Computed values

Compound & Space group & Theory & Computed band gap [eV] \\
\hline
As$_4$S$_3$ & Pnma & HSE06+D3 & 2.5 \\